Simulation summary

According to HSE06, the magnesium zinc selenide MgZn3Se4 in Cm has a mean distance from the Mg site to its 4 nearest neighbours of 2.547 Å.